Calculations on Pd2PtSe6 (R-3, No. 148) with r2SCAN (remark: doubtful: it includes the strain energy of another functional's geometry) yield a mixing energy relative to PdSe2 and PtSe2 in the P-3m1 structure of 5.706 meV per atom.